DFT results

B3LYP-D4/C-PCM predicts that the first intermediate in the aqueous cleavage of the Ge-O bond of GeF3-OSi(OH)3 (a cluster model of a silicate of Ge) by HF (3 further explicit waters, etchant at 1 mol/L, associative path; at this point: adduct) has a Ge–O distance to the leaving group of 1.757 angstrom.
B3LYP-D4/C-PCM gives the second intermediate in the aqueous cleavage of the Ge-O bond of Ge(GeH3)(OH)2-OGeH3 (a cluster model of germanium's native oxide) by HF (3 further explicit waters, etchant at 1 mol/L, associative path; at this point: adduct) a Ge–O distance to the leaving group of 1.831 angstrom, a new Ge–F bond length of 1.974 angstrom and an angle θ between the newly formed bond and the bond to the leaving group (LG) of 87 degrees.